According to PBEsol on rescaled r²SCAN geometries, a free-standing 3.04 nm thick (110) film of NiAl (Pm-3m) (15 atomic layers, with 8.6 F atoms/nm² adsorbed in an ordered layer on the top face, 300 K, current along [001]) (remark: not checked against measurements) has a ballistic conductance normalised to width of 33.6 G₀/nm, a ballistic conductance per unit cross-sectional area of 0.857 ×10¹⁵ S/m², a (G_bal/A)/(G_bal/A)_bulk of 0.862, a relative conductivity σ/σ_bulk (constant-τ approximation, same τ for both) of 0.697 and a ballistic conductance normalised by that of the bare film for the same transport direction of 0.896.
At the PBEsol on rescaled r²SCAN geometries level, a free-standing (0001) slab, 1.51 nm thick, of Os (P6_3/mmc) (d = 7 ML, current parallel to [1-100], T = 300 K) (remark: not checked against measurements) shows a ballistic conductance normalised to width of 26.5 G₀/nm, a ballistic conductance per unit cross-sectional area of 1.36 ×10¹⁵ S/m², a (G_bal/A)/(G_bal/A)_bulk of 1.20 and a relative conductivity σ/σ_bulk (constant-τ approximation, same τ for both) of 1.03.
At the RPBE on rescaled r²SCAN geometries level, a free-standing (110) slab, 1.14 nm thick, of NiSi2 (Fm-3m) (d = 6 ML, current parallel to [1-10], T = 300 K) (remark: not checked against measurements) shows a ballistic conductance per width G/W at -0.2 eV relative to the Fermi level of 6.10 G₀/nm, a ballistic conductance per width G/W at -0.1 eV relative to the Fermi level of 5.77 G₀/nm, a ballistic conductance per width G/W at +0.1 eV relative to the Fermi level of 5.55 G₀/nm and a ballistic conductance per width G/W at +0.2 eV relative to the Fermi level of 6.29 G₀/nm.
At the RPBE on rescaled r²SCAN geometries level, a free-standing (010) slab, 3 nm thick, of NiSi (Pnma) (d = 18 ML, current parallel to [001], T = 300 K) (remark: not checked against measurements) shows a ballistic conductance per width G/W at -0.2 eV relative to the Fermi level of 15.1 G₀/nm, a ballistic conductance per width G/W at -0.1 eV relative to the Fermi level of 15.1 G₀/nm, a ballistic conductance per width G/W at +0.1 eV relative to the Fermi level of 16.0 G₀/nm and a ballistic conductance per width G/W at +0.2 eV relative to the Fermi level of 16.7 G₀/nm.